{"formula": "CsNbF6 (cesium hexafluoroniobate)", "sg": "R-3", "case": "holes in the valence band", "xc": "HSE06 + spin-orbit coupling", "remark": "The holes are so heavy that they may hop rather than move in bands, which the calculation assumes", "maximum PF/τ at 300 K [×10¹⁰ W/(m K² s)]": 7.9, "maximum PF/τ at 600 K [×10¹⁰ W/(m K² s)]": 7.2, "maximum PF/τ at 900 K [×10¹⁰ W/(m K² s)]": 6.7}
{"formula": "CaS7Y4", "sg": "Cm", "xc": "HSE06", "optical permittivity ε_opt": 5.73, "real part of the refractive index": 2.39, "birefringence Δn": 0.103, "reflectivity below the band gap": 0.169, "electronic contribution to the polarizability [Å³ per formula unit]": 40.6}